Computed values

Within r2SCAN+rVV10, Fe substituting for Pt (next to 8 Co, 2 Nb and 2 Ti) in Ti2NbCo6Pt3 (Pm) (1 in 6) is found to have an electronic density of states near the Fermi level (within about 0.4 eV) of 0.559 states/eV per atom, a spin polarization near the Fermi level of -80.27 %, a total spin moment per cell of 11.06 Bohr magnetons and a maximum spin magnetic moment on a single atom of 2.371 Bohr magnetons. SrZnF4 (C2/c) was studied in PBEsol+D3, where its calculated maximum gap around the Fermi energy equals 5.335 eV and its calculated energy of the lowest unoccupied state relative to the highest occupied state equals 5.335 eV. A Co_Rh center (site 4 of 4) in ZnRh9W2 (No. 123) (5.56% Co doping) was studied in HSE06, where its electronic density of states near the Fermi level (within about 0.4 eV) equals 0.480 states/eV per atom. a (010)-oriented RbFr4Br5 surface (No. 71) (10.9 Å thick film) was studied in r2SCAN+rVV10, where its electron affinity equals 1.35 eV. Within HSE06+D3(BJ), a neutral Vac_Ta center in VWTa2S8 (No. 44) (supercell of 24 atoms) is found to have an electronic density of states near the Fermi level (within about 0.4 eV) of 0.347 states/eV per atom. a (110)-oriented BiIn3Ag2 surface (No. 42) (7.4 Å thick film) was studied in r2SCAN, where its electronic density of states near the Fermi level (within about 0.2 eV) equals 0.368 states/eV per atom. A two-dimensional structure of ordered Hf0.5Ti0.5SeTe (No. 8) (layer count 3) was studied in r2SCAN+D3(BJ), where its E_vac − E_F equals 5.10 eV. Within PBEsol, a Sb_Ge center (14-fold site) in Ru4MnGe3 (No. 139) (1/12 substitution) is found to have a unit cell dimension a of 4.245 Å, a c of 11.98 Å, an average bond length at the dopant site (14 nearest neighbors) of 2.802 Å and an atomic volume change ΔΩ/Ω_0 of 1.613 %. Within HSE06, a neutral N_i center in YSiO (No. 166) (supercell of 24 atoms) is found to have a calculated maximum gap around the Fermi energy of 0.443 eV and a calculated energy of the lowest unoccupied state relative to the highest occupied state of 0.000 eV. Within r2SCAN, the (001) surface of CdO (Pm-3n) (11.4 Å film) (remark: doubtful: the gap is so narrow that the bands may be crossed or inverted) is found to have a calculated bandgap of 0.14 eV. Measurements on bulk CdO (Fm-3m) find an optical gap of 2.5 eV (direct). Within PBEsol, a N_C center in LuB2C2 (No. 127) (12.5% N doping) is found to have an electronic density of states near the Fermi level (within about 0.4 eV) of 0.169 states/eV per atom. Within PBEsol, RuCuLaGe2 (No. 22) is found to have a volume of 18.0 Å³ per atom. Within PBEsol, a W_Ti center (site 3 of 3) in CrTi5N6 (No. 12) (1/15 substitution) (remark: not the ground state) is found to have a unit cell dimension a of 5.129 Å, a lattice constant b of 8.884 Å, a c of 5.134 Å, an average bond length at the dopant site (6 nearest neighbors) of 2.127 Å and an atomic volume change ΔΩ/Ω_0 of 0.419 %. Within r2SCAN, W substituting for Zr in HfZrAl4 (F-43m) (1 in 4) is found to have an electronic density of states near the Fermi level (within about 0.4 eV) of 0.389 states/eV per atom. Within r2SCAN, a (110)-oriented MoV2Ti surface (No. 225) (4.3 Å thick film) is found to have a nearest-neighbor distance averaged over all atoms of 2.463 Å, a geometric slab thickness excluding atomic radii of 2.635 Å and a smallest interatomic separation of 2.432 Å. The (001) surface of TaNb2Ge6 (C222) (6.7 Å film) was studied in PBEsol+DMFT, where its largest local d moment surviving at long times in the paramagnet equals 0.232 Bohr magnetons, its maximum instantaneous local moment of a d shell equals 1.766 Bohr magnetons and its quasiparticle mass enhancement factor m*/m_b equals 1.079. Within HSE06, the (11-20) surface of HgZn3Se4 (P3m1) (10.1 Å film) is found to have an ionization potential (IP) of 6.07 eV. Within PET-OMat-S (machine-learned potential), a (001)-oriented CoVAs surface (No. 62) (3.4 Å thick film) is found to have a γ_surf of 1.60 J/m². Within HSEsol, a (11-20)-oriented V2CGe MAX phase surface (5.9 Å thick film) (remark: doubtful: it includes the strain energy of another functional's geometry) is found to have a γ_surf of 2.85 J/m². Within r2SCAN, a (110)-oriented ZnRuZr2 surface (No. 123) (9.2 Å thick film) is found to have a γ_surf of 1.78 J/m². Within PBEsol, a Cd_Zn center (site 6 of 6) in zinc(II) oxide (No. 156) (1/18 substitution) is found to have a ΔE_sub of 1.10 eV. Cu2NiMo (No. 99) was studied in HSE12s, where its calculated bandgap equals 0.00 eV. Within r2SCAN, a (11-20)-oriented TbLiSe2 surface (No. 166) (4.0 Å thick film) is found to have a maximum spin magnetic moment on a single atom of 5.961 Bohr magnetons. Within r2SCAN+rVV10, a neutral V_Al center (next to 1 As and 3 Sb) in ordered In0.25Al0.75As0.25Sb0.75 (No. 38) (32-atom cell, chemical potentials of the pure elements) is found to have a formation energy E_f of 3.21 eV.